We ran r2SCAN meta-GGA on Hf$_{3}$GeC (space group Cmcm, #63) and found that its G is 103 GPa and its Young's modulus (Y) is 257 GPa. We ran r2SCAN meta-GGA on Ni$_{4}$Cu$_{3}$Si (space group I4/mmm, #139) and found that its G is 69 GPa and its Young's modulus (Y) is 186 GPa. We ran r2SCAN meta-GGA on La$_{2}$YO$_{3}$ (space group P$\bar{3}$m1, #164) and found that its G is 72 GPa and its Young's modulus (Y) is 182 GPa. When CaCuIn2 (space group Cmcm) is calculated with GGA-PBEsol, the G is 36 GPa and the Young's modulus (Y) is 91 GPa. When Sr2PCl (space group R-3m) is calculated with r2SCAN+rVV10, the G is 23 GPa and the Young's modulus (Y) is 57 GPa. We ran r2SCAN meta-GGA on Y2Co5B4 (space group Fmmm) and found that its G is 108 GPa and its Young's modulus (Y) is 273 GPa. We ran GGA-PBEsol on ScCoSi (space group Pnma, #62) and found that its G is 84 GPa and its Young's modulus (Y) is 212 GPa. We ran r2SCAN meta-GGA on Ti$_{8}$In$_{4}$BN$_{3}$ (space group P$\bar{3}$m1, #164) and found that its G is 89 GPa and its Young's modulus (Y) is 220 GPa. We ran GGA-PBEsol on Cu2ZnGeTe4 (space group I-42m) and found that its G is 24 GPa and its Young's modulus (Y) is 64 GPa. We ran r2SCAN meta-GGA on Ca2Cu2Sn3 (space group Cmcm) and found that its G is 37 GPa and its Young's modulus (Y) is 93 GPa. We ran r2SCAN+U on Sr7Mn7O20 (space group P2/m) and found that its G is 109 GPa and its Young's modulus (Y) is 267 GPa. When MgZr$_{5}$N$_{6}$ (space group P$\bar{3}$m1, #164) is calculated with r2SCAN+rVV10, the G is 150 GPa and the Young's modulus (Y) is 372 GPa.